DFT results

With r2SCAN, we obtain for an Al-on-Cd substitution (site 3 of 3) in Cd$_{3}$Ga$_{2}$HfO$_{8}$ (space group P1, no. 1) (1 of 6 replaced) an a-axis lattice constant of 3.416 Å, a unit-cell edge length b of 5.911 Å, a c-axis lattice parameter of 9.047 Å, an average distance from the impurity site to the 4 nearest atoms of 1.776 Å and a ΔV$_{atom}$/V$_{atom}$ of -1.666 %. With r2SCAN, we obtain for a neutral In vacancy (site 1 of 2) in CdIn2GeO6 (space group R3) (40-atom cell) an avg. 1NN radial relaxation around the defect (+ outward, − inward) of 0.175 Å and a largest displacement of a host atom of 0.487 Å. With HSE06, we obtain for Pb$_{2}$HfZr$_{5}$O$_{14}$ (space group Pm, no. 6) a theoretical energy band gap of 4.25 eV. With SCAN, we obtain for Zr$_{3}$Nb$_{3}$Pt$_{2}$ (space group R32, no. 155) (remark: doubtful: it includes the strain energy of another functional's geometry) a heat of formation of -0.68 eV atom⁻¹. Calculations on a Lu-on-Ti substitution (3-fold site) in titanium monoxide (space group P-62m, no. 189) (1 of 18 replaced) with HSE06 yield a mean density of states in a window of roughly ±0.4 eV centred on E$_{F}$ of 0.091 states/eV per atom. Calculations on Co2RuNiCu3 (space group Amm2) with PBEsol+DMFT yield a largest persistent d-electron local moment in the paramagnet of 0.712 Bohr magnetons, a maximum instantaneous local moment of a d shell of 1.603 Bohr magnetons and a quasiparticle mass enhancement of 1.644. With r2SCAN, we obtain for the (101) surface of CaLa2O2 (space group I4/mmm) (12.0 Å film) a theoretical energy band gap of 0.00 eV. With HSE06, we obtain for the (110) surface of TaIr (space group P4/mmm) (4.0 Å film) a mean density of states in a window of roughly ±0.2 eV centred on E$_{F}$ of 0.867 states/eV per atom. Calculations on a Cl-on-Te substitution (site 3 of 4) in Zn$_{2}$SeTe (space group P3m1, no. 156) (1 of 12 replaced) with SevenNet-0+D3(BJ) (machine-learned potential) yield a substitution energy of -0.61 eV. Calculations on Te substituting for Se (next to 4 Rh) in AgRh5Se8 (space group F-43m) (3.12% Te) with vdW-DF3-opt2 yield a mean density of states in a window of roughly ±0.4 eV centred on E$_{F}$ of 0.544 states/eV per atom. Calculations on Ca$_{4}$IrCu(001) surface (space group C2/c, no. 15) (film thickness 10.6 Å) with r2SCAN+D3(BJ)-ATM+SOC yield a vacuum work function of 2.73 eV. Calculations on VW$_{8}$Mo$_{4}$(0001) surface (space group R-3m, no. 166) (film thickness 11.7 Å) with HSE06 (remark: doubtful: it includes the strain energy of another functional's geometry) yield a surface energy σ of 3.71 J m-2. Calculations on an atomically thin sheet of Ta$_{2}$W$_{2}$MoS$_{10}$ (space group Cm, no. 8) (1L) with N12 yield a CBM depth below vacuum of 5.45 eV. With r2SCAN+rVV10, we obtain for the (10-11) surface of Pd2AuSn4 (space group R-3m) (11.2 Å film) (remark: doubtful) a vacuum work function of 4.46 eV. With r2SCAN, we obtain for a neutral As vacancy (next to 3 Ga and 1 In) in InGaAsSb (space group P1, no. 1) (vs. pure elements, 32 atoms/cell) (remark: doubtful: a label or description may not fit the structure that was computed) a formation energy E$_{f}$ of 2.88 eV. Calculations on a Na-on-Mg substitution (site 1 of 2) in MgSnO$_{2}$ (space group Fmm2, no. 42) (dopant: Na, 16.7%) with r2SCAN+D3(BJ) yield a theoretical widest gap in the density of states around E$_{F}$ of 2.937 eV and a theoretical HOMO-LUMO gap of 0.000 eV.